First-principles data

r2SCAN predicts that the (211) surface of Hf4AlP (space group P4/mcc) has a workfunction of 4.09 eV.

r2SCAN predicts that the (081) face of Hf3Nb2B6 (space group Cmmm, No. 65) has a workfunction of 4.41 eV.

r2SCAN gives the (211) surface of Fe5Sn2B (space group I4/mcm) a workfunction of 4.21 eV.

r2SCAN predicts that the (10-13) face of Ta2CrB6 (space group P6/mmm, No. 191) has a workfunction of 4.58 eV.

r²SCAN+rVV10 predicts that the (110) surface of B2 ScCu (space group Pm-3m) has a workfunction of 3.69 eV.

r2SCAN gives the (110) face of face-centered cubic cobalt a workfunction of 4.55 eV. As measured, Co (fcc, Fm-3m) has a work function of 5 eV.

r²SCAN+rVV10 gives the (170) face of CaIrSn2 (space group Cmcm, No. 63) a workfunction of 3.53 eV.

r²SCAN+rVV10 gives the (103) face of Hf2Hg (space group I4/mmm, No. 139) a workfunction of 4.43 eV.

r2SCAN gives the (110) face of Li4BaPd2 (space group P4_2/mnm, No. 136) a workfunction of 2.77 eV.

r2SCAN gives the (201) surface of LaPt2Si2 (space group P4/nmm) a workfunction of 3.37 eV.

r2SCAN predicts that the (210) face of NbNiSi (space group Pnma, No. 62) (spin-unpolarized) has a workfunction of 4.60 eV.

r2SCAN predicts that the (11-22) surface of Mn5Si3-type Zr5Si3 (space group P63/mcm) has a workfunction of 3.64 eV.

r2SCAN predicts that the (11-20) face of Chevrel-phase YMo6S8 (space group R-3, No. 148) has a workfunction of 5.23 eV.

r2SCAN predicts that the (0001) face of hexagonal Fe3Sn has a workfunction of 4.53 eV.

r2SCAN predicts that the (0001) face of InTaS2 (space group P-6m2, No. 187) has a workfunction of 3.64 eV.

r2SCAN predicts that the (10-11) face of niobium digermanide (space group P6_222, No. 180) has a workfunction of 4.56 eV.